Calculated properties

Calculations on Sn5STe4 [Imm2] (cell parameters taken from Ge5STe4) with LDA yield a mean density of states in a window of roughly ±0.2 eV centred on EF of 0.154 states/eV per atom.
Calculations on SnBiSe3 [R-3] with PET-OMAD-S+D3(BJ) (machine-learned potential) yield a ΔHf of -0.3 eV atom⁻¹.
Calculations on CAtN [R3m] with PET-MAD-S 1.6+D3(BJ) (machine-learned potential) yield an elastic constant C44 of 1.60 GPa and a polycrystalline Poisson's ratio ν (Hill average) of 0.272.
Calculations on GeSi3C3Sn [P3m1] with rMS-RPBEl yield a mean density of states in a window of roughly ±0.4 eV centred on EF of 0.127 states/eV per atom.